Simulation summary

| Compound | Symmetry | System | Method | Remark | Result |
|---|---|---|---|---|---|
| free-standing (11$\bar{2}$0)-cut membrane of corundum-structured Al$_2$O$_3$ (R$\bar{3}$c) comprising 5 cationic layers | - | Miller indices referred to a 4.8 × 4.8 × 13.0 Å cell, clean surface | r2SCAN+rVV10 | not checked against measurements; the k-mesh can miss a band edge | electron affinity from the bulk CBM, averaged over both surfaces 1.65 eV |
| a-SiBCN containing 8 at.% H (Si$_{28}$B$_{24}$N$_{54}$C$_8$H$_{10}$ cell) | - | reaction Si-N + HF → Si-F + H-N of one molecule with one Si-N bond, at one 1.83 Å bond picked for a low product, with the attacked Si bonded to 3 N and 1 C, and the leaving N to 1 B and 2 Si at angles of 97° and 127° to the bond | r2SCAN+rVV10 | barely checked against measurements; the glass is a bond-switching model; this glass's gap and easiest reactions may be those of defects; probably about 0.2 eV too low, to judge by coupled cluster on molecules | E$_{TS}$ (vs. free gas + empty glass) 0.07 eV; barrier height from the molecule's lowest-energy configuration adjacent to the bond 0.44 eV |
| gas-phase reaction Ca(dmap)2 → Ca(dmap) + dmap | - | dmap: 1-dimethylamino-2-propoxo | PBE0-D3(BJ) | not checked against measurements | bond-breaking enthalpy at 298 K 430.2 kJ mol⁻¹; entropy change of the reaction at 298 K and 1 bar 196 J/(mol K) |
| α-cristobalite SiO$_2$(101) surface with 4.9 single silanol groups/nm² | - | reaction O-H* + SiH2(NHtBu)2 → O-SiH(NHtBu)2* + H2 (first ligand exchange), A$_{cell}$ = 1.63 nm² | HSE06-D3(BJ)//r2SCAN+rVV10 with a ωB97M-V cluster correction | r2SCAN+rVV10 missed its lab check on barriers | activation energy E$_a$ measured from the adsorbed state 1.61 eV; E$_{TS}$ relative to the separated reactants 0.40 eV; reverse barrier height measured from the adsorbed product state 2.60 eV; overall energy barrier including desorption (largest rise from any state to a subsequent one) 1.61 eV |
| PtF$_6$(g) + 3 H$_2$(g) → Pt(s) + 6 HF(g) | - | - | rev-vdW-DF2 | this method missed its lab check, putting depositions too far uphill | reaction energy from total electronic energies -8.58 eV; Gibbs reaction energy at 200 °C, all gases at 1 bar each -9.71 eV; Gibbs reaction energy at 300 °C, all gases at 1 bar each -10.02 eV; Gibbs reaction energy at 400 °C, all gases at 1 bar each -10.33 eV |
| La3InC | Pm-3m | r2SCAN structure | r2SCAN meta-GGA | - | ρλ at constant λ 38.0 ×10⁻¹⁶ Ω m² |
| diamond-cubic Ge | Fd-3m | N on Ge's site, at the measured lattice, charge 0, spin 1/2, about C3v symmetry, nucleus: N with 4 Ge at 2.10 to 2.13 Å, part of the defect, 2.12 Å from the atom with the most spin | HSE06 hybrid DFT | probably depends on the cell's size; sensitive to the k-mesh | smallest-magnitude principal value of the ¹⁴N hyperfine tensor 193 MHz; ¹⁴N HFC principal value A$_{ii}$ (second largest in magnitude) 193 MHz; ¹⁴N HFC tensor principal value of greatest magnitude 195 MHz; core contribution to A$_{iso}$(¹⁴N) 5.72 MHz |
| ZnInGaO4 | R3m | La on Ga's site, ordered model, neutral, 1e20 defects/cm³, averaged over directions | r2SCAN + T-matrix and Boltzmann transport | this method missed its lab check; the real, disordered material conducts heat much less well | lattice contribution to thermal conductivity at 300 K including boundary scattering with L$_b$ = 20 nm 4.77 W/(m·K); lattice contribution to thermal conductivity at 300 K including boundary scattering with L$_b$ = 100 nm 7.62 W/(m·K); lattice contribution to thermal conductivity at 300 K including boundary scattering with L$_b$ = 1000 nm 12.3 W/(m·K) |
| electron-attachment-induced cleavage of vapor-phase CH$_3$CF$_2$ into neutral CH$_3$CF and the atomic fluorine anion | - | parent molecule: 1,1-difluoroethyl radical | B2GP-PLYP-D3(BJ)//ωB97X-D3(BJ) | not checked against measurements | reaction threshold energy from thermochemistry at 0 K 1.34 eV |
| defective α-AlF$_3$(01$\bar{1}$2) surface with one AlF$_3$ added as an ad-unit | - | ligand transfer F* + Si(CH3)4 → CH3* + SiF(CH3)3, which hands CH3 to the added Al atom (originally bonded to 5 F), 1.92 nm² slab cell | ωB97M-V//r2SCAN+rVV10 | r2SCAN+rVV10 missed its lab check on barriers; a higher saddle may lie on the way; the barrier may be largely the molecule's release from another site; the product has a lower form | overall barrier including desorption (largest rise from any state to a later one) 1.61 eV |
| monoclinic zirconium(IV) oxide | - | rhodium at the zirconium position (Rh$_\text{Zr}$), most favourable atomic arrangement for each defect charge | HSE06 hybrid DFT | the supercell may bias an open shell's anisotropy; not checked against measurements | (0/-1) charge transition level above the VBM at -1.5% hydrostatic volume change 1.838 eV; (0/-1) charge transition level above the VBM at +1.5% hydrostatic volume change 1.796 eV; (0/-1) charge transition level above the VBM at -2% biaxial strain in the (001) plane 2.055 eV; (0/-1) charge transition level above the VBM at +2% biaxial strain in the (001) plane 1.683 eV; (0/-1) charge transition level above the VBM at -1% strain under uniaxial stress along [100] 1.856 eV; (0/-1) charge transition level above the VBM at +1% strain under uniaxial stress along [100] 1.766 eV |
| layered hexagonal phase of AlN with an erbium cation fraction of 16.7%, constrained to stay flat | - | fully relaxed, single Al$_{40}$Er$_8$N$_{48}$ SQS | DFT-LDA | not checked against measurements | a lattice parameter 3.377 Å; lattice constant c 4.304 Å |
| aqueous cleavage of the Zn-O bond of Zn(OH)(H2O)2-OGa(OH)2(H2O) (a cluster model of an oxide of In, Ga, Zn or Sn, such as IGZO or ITO) by acid hydrolysis with H3O⁺ | - | 3 additional explicit water molecules, 1 M etchant, hydrolysis | LC-ωPBE-D3(BJ)/SMD//B3LYP-D4 | this method missed its lab check; the metal has fewer neighbors than in many solids, so may react far more easily than its film; the metal may hold too few waters; ωB97M-V's barriers on metals are below measured ones; forms with a further bridge, which can be much lower, were left out | effective activation Gibbs energy at 25 °C (maximum rise above the lowest preceding minimum, reactants included) 16.5 kJ mol⁻¹; common logarithm of the transition-state theory (TST) rate per bond per second in 1 molar etchant at 25 °C 9.9 |
| AlN (wurtzite), Y content 16.7% of cation sites | - | zero stress, single Al$_{40}$Y$_8$N$_{48}$ SQS, lowest-energy unconstrained switching path found, 48 f.u. reversed | HSE06 on r2SCAN+rVV10 geometries | not checked against measurements | polarization reversal barrier 59.2 meV per formula unit |
| Ni-terminated (100) surface of δ-phase Ni$_2$Si with adsorbed C atoms (lattice axes b < a < c) | - | slab cell with a surface area of 1.05 nm² | r2SCAN+rVV10//rev-vdW-DF2 | not checked against measurements; the surface itself rearranges | adlayer formation energy per adsorbate at 3.8/nm², with gaseous CH$_4$ and H$_2$ as reference states 2.80 eV; adlayer formation energy per adsorbate at 5.7/nm², with gaseous CH$_4$ and H$_2$ as reference states 2.86 eV |
| wurtzite Ga0.75Sc0.25N with Y on 8.33% of the cation sites | - | stress-free, one quasi-random Ga32Sc12Y4N48 cell | r2SCAN+rVV10 | this method missed its lab check | ε$_∞$,⊥ 5.84; ion-clamped dielectric constant parallel to c 5.96 |